Compound  Symmetry  Case  Theory  Remark  Result
GaAl₅P₆  R3  neutral P vacancy (V_P) (site 2 of 4), supercell size: 48 atoms  r²SCAN  -  calculated largest gap near EF 1.313 eV; calculated energy gap between occupied and unoccupied states 0.356 eV
TaMo  C2/m  -  r2SCAN+SOC  doubtful: it includes the strain energy of another functional's geometry  ΔHf -0.2 eV per atom
Nb₃SnS₆  P6₃22  neutral interstitial Nb (Nbᵢ), supercell size: 40 atoms  AM05  -  DOS near EF (about ±0.4 eV) 0.314 states/eV per atom
FrRb₂Au₃Bi₂  R3̄m  substitutional Ge impurity at the Bi site (Ge_Bi), 1/8 substitution  HLE17  doubtful: the moment doesn't fit the electron count, so bands are partly filled on this k-mesh  total spin moment ms of the cell 0.750 μ_B; largest local magnetic moment (spin contribution) 0.147 μ_B
Ti₂MnFePt₂Al₂  P4̄m2  neutral Ti on the Fe site (Ti_Fe), supercell size: 32 atoms  r²SCAN  -  DOS near EF (about ±0.4 eV) 0.671 states/eV per atom; near-EF spin polarization -15.72 %; total spin moment ms of the cell 17.88 μ_B; largest local magnetic moment (spin contribution) 3.077 μ_B
WPd₄Au  Pmmm  substitutional Li impurity at the Pd site (Li_Pd) (next to 4 Au, 7 Pd and 1 W), 1/24 substitution  HSE06  -  substitution energy -0.5 eV
Ca₂MgAsSb  Cmc2₁  -  HSE06  -  average volume per atom 28 Å^3/atom
Sc₄InC₂S  P6̄m2  -  PBEsol  -  DOS near EF (about ±0.4 eV) 0.365 states/eV per atom
NiAl₁₂  Im3̄  neutral Ni vacancy (V_Ni), supercell size: 52 atoms  HSE06  -  DOS near EF (about ±0.4 eV) 0.339 states/eV per atom
Ir₃CoSi₂  Pmc2₁  -  OFR2  -  DOS near EF (about ±0.4 eV) 0.593 states/eV per atom; near-EF spin polarization -4.22 %; largest local magnetic moment (spin contribution) 1.118 μ_B
Rh₃AuZn₄  Pmmm  -  r²SCAN  -  DOS near EF (about ±0.4 eV) 0.321 states/eV per atom
RuRh₂Pd  R3̄m  (112̄0) surface, 5.4 Å slab  r²SCAN  -  surface energy γ 2.5 J/m^2
ZrVSb  I4/mmm  -  r2SCAN-L  doubtful: it includes the strain energy of another functional's geometry  ΔHf -0.5 eV per atom
SnCdSe₂  P4/mmm  substitutional Sb impurity at the Cd site (Sb_Cd), 1/8 substitution  rev-vdW-DF2  -  DOS near EF (about ±0.4 eV) 0.201 states/eV per atom
Cr₃B₂  P4/mbm  (101) surface, 7.6 Å slab  HISS  -  vacuum work function 4.2 eV
Ti₅Mo₅Ge₃Si₃  Cm  neutral Mo on the Ti site (Mo_Ti) (next to 3 Ge, 1 Mo and 2 Si), supercell size: 32 atoms  r²SCAN  -  average outward displacement of the defect's nearest neighbors 0.003 Å; maximum displacement of a host atom from its unrelaxed position 0.029 Å
AgAu₃Sn  C2/c  (010) surface, 14.8 Å slab  r²SCAN  doubtful: it includes the strain energy of another functional's geometry  surface energy γ 0.9 J/m^2
Sc₄SbTeSe₂  P2/m  -  BLYP  -  DOS near EF (about ±0.4 eV) 0.592 states/eV per atom
Au₆Ag₅Cu  Immm  (001) surface, 6.1 Å slab  HSE12s  -  vacuum work function 4.5 eV
TiAg₄  I4/m  -  vdW-DF-cx  doubtful: the average over energy may be far from the value at the Fermi level itself, and can even change the other way  DOS near EF (about ±0.2 eV) 0.702 states/eV per atom
CdZnS₂  Pmm2  substitutional As impurity at the S site (As_S) (next to 4 Cd), 1/12 substitution  M06-SX  doubtful  total spin moment ms of the cell 0.002 μ_B; largest local magnetic moment (spin contribution) 0.000 μ_B
CaRhSb₂  R3m  (112̄0) surface, 8.5 Å slab  r²SCAN  -  mean nearest-neighbour distance 2.722 Å; film thickness measured between the outermost atomic centers 6.999 Å; shortest interatomic distance 2.565 Å
InAl₂Sb₃  Imm2  (010) surface, 13.3 Å slab  TPSS  -  IP 4.7 eV
Y₂Rh₂Zn  Immm  substitutional Al impurity at the Zn site (Al_Zn), x_Al = 25%  HISS  -  DOS near EF (about ±0.4 eV) 0.353 states/eV per atom
MgY₂Sc  P4mm  neutral interstitial Mg (Mgᵢ), supercell size: 32 atoms  optB88-vdW  -  DOS near EF (about ±0.4 eV) 1.372 states/eV per atom
SrAuBi  P6₃mc  (112̄0) surface, 9.6 Å slab  r²SCAN  -  electron affinity χ 3.4 eV
Zr₃SiO₈  I4̄2m  substitutional N impurity at the O site (N_O) (4-fold site), 1/32 substitution  HSE06  -  calculated largest gap near EF 2.566 eV; calculated energy gap between occupied and unoccupied states 2.154 eV; total spin moment ms of the cell 1 μ_B; largest local magnetic moment (spin contribution) 0.579 μ_B
FeCo6Ni2  Immm  (010) surface, 11.0 Å film  PBEsol  -  surface energy γ 2.9 J/m^2
TaMoC2  P-3m1  -  rMS-RPBEl  -  DOS near EF (about ±0.4 eV) 0.574 states/eV per atom
AgIn₄  I4/m  (001) surface, 9.8 Å slab  optB86b-vdW  doubtful: the cells may differ in a second way, such as a distortion that only some of them made, so their differences needn't come from the stated change  DOS near EF (about ±0.2 eV) 0.405 states/eV per atom
K₂Li₂SeTe  P4mm  substitutional Bi impurity at the Te site (Bi_Te), 1/4 substitution  r²SCAN  -  total spin moment ms of the cell 1 μ_B; largest local magnetic moment (spin contribution) 0.373 μ_B
TaV₃Cr₂Co₂  I4mm  -  r²SCAN  doubtful  mass per unit volume 8.973 g/cm³; mean nearest-neighbour distance 2.527 Å; a-axis lattice constant 4.194 Å; c lattice constant 11.69 Å; mean Ta–neighbor distance (14 nearest neighbors) 2.745 Å; mean V–neighbor distance (14 nearest neighbors) 2.719 Å